DFT results

| formula | symmetry | case | functional | remark | ΔE$_{f}$ [eV] |
|---|---|---|---|---|---|
| Zr2Co2Au | P4/mbm | neutral Co vacancy, 30-atom cell, from the pure elements | r²SCAN | - | 0.09 |
| FeMnSr$_{2}$O$_{6}$ | P4/mmm | neutral B at an interstitial site, 40-site supercell, all Δμ = 0 relative to the elemental phases | OFR2 | doubtful: it includes the strain energy of another functional's geometry | -1.16 |
| Zr2Cu2GeSiP2 | P-4m2 | neutral P-on-Ge antisite, 32-atom cell, from the pure elements | HSE06 | doubtful: it includes the strain energy of another functional's geometry | -0.51 |
| Al$_{3}$B$_{3}$P$_{4}$As$_{2}$ | P3m1 | neutral As vacancy (4-fold site), 48-site supercell, all Δμ = 0 relative to the elemental phases | r2SCAN+D3(BJ) | - | 1.82 |
| Au$_{5}$SiSb | P4/mmm | neutral N at an interstitial site, 28-site supercell, all Δμ = 0 relative to the elemental phases | MACE-MPA-0 (machine-learned potential) | - | 1.75 |
| palladium ditelluride (PdTe$_{2}$) | Pnma | neutral Te vacancy (site 2 of 2), Te-rich limit, 24-atom supercell | r2SCAN+SOC | doubtful: it includes the strain energy of another functional's geometry | 1.08 |
| CuAu$_{6}$Pd | P4/mmm | neutral O at an interstitial site, 32-site supercell, all Δμ = 0 relative to the elemental phases | HSE06 | doubtful: it includes the strain energy of another functional's geometry | 1.80 |
| MnTa$_{3}$ | Pm-3n | neutral Ta on the Mn site, Mn-rich limit, 32-atom supercell | HSE06 | doubtful: it includes the strain energy of another functional's geometry | -2.22 |
| WTaSSe$_{3}$ | P-6m2 | neutral Se vacancy (site 2 of 3), 36-site supercell, all Δμ = 0 relative to the elemental phases | PET-MAD-S 1.6 (machine-learned potential) | doubtful: it includes the strain energy of another functional's geometry | 3.03 |
| RhIrBaB$_{2}$ | I-4m2 | neutral Ba interstitial, 25-site supercell, all Δμ = 0 relative to the elemental phases | GGA-PBEsol | - | 3.66 |
| Al$_{2}$C | P6$_{3}$/mmc | neutral Al on the C site, C-rich limit, 54-atom supercell | GGA-PBEsol | - | 5.53 |
| W$_{5}$Ta$_{3}$ | Im-3m | neutral W vacancy (next to 6 Ta and 2 W), W-rich limit, 32-atom supercell | PET-MAD-S 1.6 (machine-learned potential) | - | 2.78 |